DFT results

Compound  Space group  Method  Remark  Result
BaPtTeO6  P312  HSE06  -  high-frequency relative permittivity 3.77; refr. index 1.94; Δn 0.301; reflectance R (hν < Eg) 0.103; electronic polarisability 16.0 Å³ per formula unit
Au2MnF8  #14  r²SCAN+U and HSE06  -  high-frequency relative permittivity 2.80; ε_ionic 2.84; refr. index 1.67; Δn 0.279; reflectance R (hν < Eg) 0.064; electronic polarisability 14.5 Å³ per formula unit
Ba4P2Se  #141  r²SCAN and r²SCAN+rVV10  has imaginary modes  high-frequency relative permittivity 6.25; refr. index 2.50; Δn 0.123; reflectance R (hν < Eg) 0.184; electronic polarisability 41.1 Å³ per formula unit; wavenumber of the highest-lying longitudinal polar phonon 277 cm^-1
SiSeS  #65  HSE06  -  high-frequency relative permittivity 4.59; refr. index 2.14; Δn 0.463; reflectance R (hν < Eg) 0.132; electronic polarisability 9.66 Å³ per formula unit
IrTiSrO6  #149  r²SCAN and HSE06  -  high-frequency relative permittivity 5.26; ε_ionic 21.1; refr. index 2.29; Δn 0.626; reflectance R (hν < Eg) 0.154; electronic polarisability 17.3 Å³ per formula unit
Ba2V3O9H  #11  HSE06  -  high-frequency relative permittivity 3.66; refr. index 1.91; Δn 0.080; reflectance R (hν < Eg) 0.098; electronic polarisability 23.0 Å³ per formula unit
MgSr2P2  #36  r²SCAN and r²SCAN+rVV10  -  high-frequency relative permittivity 6.87; ε_ionic 6.65; refr. index 2.62; Δn 0.054; reflectance R (hν < Eg) 0.201; electronic polarisability 21.1 Å³ per formula unit
ZnMg2BN3  #194  HSE06  -  high-frequency relative permittivity 4.06; refr. index 2.02; Δn 0.047; reflectance R (hν < Eg) 0.113; electronic polarisability 10.2 Å³ per formula unit
TaO(PO4)  P4/n  HSE06  -  high-frequency relative permittivity 3.53; refr. index 1.88; Δn 0.058; reflectance R (hν < Eg) 0.093; electronic polarisability 9.07 Å³ per formula unit
pyrochlore Sn2Pr2O7  -  r2SCAN  -  high-frequency relative permittivity 4.18; ε_ionic 12.6; refr. index 2.05; Δn 0.000; reflectance R (hν < Eg) 0.118; electronic polarisability 18.7 Å³ per formula unit
CeCsS2  #166  HSE06  -  high-frequency relative permittivity 4.38; refr. index 2.09; Δn 0.145; reflectance R (hν < Eg) 0.125; electronic polarisability 15.9 Å³ per formula unit
inverse trirutile WCr2O6  #136  HSE06  -  high-frequency relative permittivity 5.61; refr. index 2.37; Δn 0.136; reflectance R (hν < Eg) 0.165; electronic polarisability 13.5 Å³ per formula unit